Computed values

## α-cristobalite SiO2(101) surface with 4.9 single silanol groups per nm², band of the Si-O stretch of OH bonded to Si (mixed with the motion of the slab's own bonds; bend of OH bonded to Si; 2 modes per cell) at the reacting site before the step O-SiMe3* + MgCp2 → O-Mg(C5H5)* + Si(C5H5)Me3 (earlier: SiMe3(NMe2) binds at O-H and loses NMe2 as HNMe2), supercell cross-section 1.6 nm²
rev-vdW-DF2 results
d_avg of the bonds involved in the stretching mode: 1.638 Å